DFT results

When ordered Ge$_{0.2}$Si$_{0.8}$C (R3m, No. 160) is calculated with PET-OMAD-S+D3(BJ) (machine-learned potential) (remark: without LO-TO splitting), the highest-frequency Γ mode without LO–TO splitting is 909 cm^-1.

We ran MACE-MPA-0 (machine-learned potential) on Ba$_2$LiO$_4$Sc (P4/mmm, No. 123) and found that its volume per atom is 17.6 A^3/atom.

We ran r²SCAN on Hf$_2$N$_3$Ta (Cm, No. 8) and found that its E$_f$ is -1.49 eV/atom.

We ran optB88-vdW on ordered Si$_{0.5}$Ge$_{0.5}$ (R3, No. 146) and found that its bulk modulus is 64 GPa.